FeVSi [P$\bar{6}$2m]
functional: DFT-r2SCAN
average volume per atom: 12.2 Å³/atom

(100) Nb$_5$Si$_4$ surface [P4$_1$2$_1$2]
functional: DFT-r2SCAN
surface energy σ: 2.09 J m-2

nickel(III) oxide (Ni$_2$O$_3$) [R$\bar{3}$c]
functional: r2SCAN+U
G: 81 GPa
modulus of elasticity: 214 GPa

(100) HoAsSe surface [Pnma]
functional: DFT-r2SCAN
remark: 4f levels left out
VBM depth below vacuum: 5.84 eV

FeNi7 [P4/mmm]
functional: DFT-r2SCAN
largest atomic magnetic moment: 3.12 Bohr magnetons
μ$_{0M}$: 1.09 T
magnitude of the spin polarization at the Fermi level: 72 %
energy change from FM to the most stable non-FM ordering: 35 meV per magnetic atom

Ti3SnO8 [Immm]
functional: derived from HSE06, and from the study of self-trapping (r2SCAN, with the carrier's self-interaction removed), with any spin-orbit correction
calculated E$_g$ (incl. any SOC shift) − small electron polaron level depth: 2.62 eV

LaTaSi3 [P63/mmc], (21-30) surface
functional: DFT-r2SCAN
E$_{vac}$ − E$_F$: 4.07 eV

(001) Pt$_3$Sc$_2$Sr surface [Pnma]
functional: DFT-r2SCAN
surface energy σ: 1.00 J m-2

pyrochlore holmium titanate
functional: DFT-r2SCAN
density: 7.03 g/cc
energy above the convex hull of competing phases: 14 meV atom⁻¹
measured: density 6940 kg/m³

Pd3Sb [Pmmn]
functional: DFT-r2SCAN
average volume per atom: 16.3 Å³/atom

Na2TlSb4 [Pbam], (100) surface
functional: RPBE
remark: relaxed again to a volume 9% larger than its try's
RPBE ΔE$_{ads}$(*H): 0.25 eV
adsorption energy of OH calculated with the RPBE functional: 0.03 eV
H adsorption energy minus OH adsorption energy (RPBE): 0.22 eV

(10$\bar{1}$4) dolomite-type SrSnB$_2$O$_6$ surface
functional: band alignment in G0W0 (on r2SCAN's bands)
remark: about 0.9 eV more on a face of like energy
IP (G0W0): 8.78 eV
G0W0 electron affinity of the most stable surface: 1.77 eV

CuHfGe [Pnma]
functional: DFT-r2SCAN
density: 11.09 g/cc
energy above the convex hull of competing phases: 16 meV atom⁻¹
cohesion energy: 5.25 eV atom⁻¹
DOS at E$_F$: 0.40 per eV per atom

In$_2$Li$_2$SiS$_6$ [Cc]
functional: DFT-HSE06
calculated band gap: 3.26 eV
measured: band gap 3.61 eV

Be$_4$CdTe$_5$ [I$\bar{4}$]
functional: DFT-r2SCAN
B$_0$: 54 GPa

ZnB4O7 [Cmcm]
functional: a calculation of effective masses (r2SCAN on HSE06's structure, without spin-orbit coupling)
splitting between the spin-up and spin-down conduction band minima: 0.00 eV
energy of the next band above the CBM at the same k-point, relative to the CBM: 0.46 eV
minimum energy spacing between the highest and second-highest valence bands near the band edge: 0.16 eV
effective hole mass m$_h$* along the direction of smallest mass: 1.18 m_0
highest hole effective mass in any crystal direction: 2.26 m_0
energy separation between the VBM and the opposite-spin valence band edge: 0.00 eV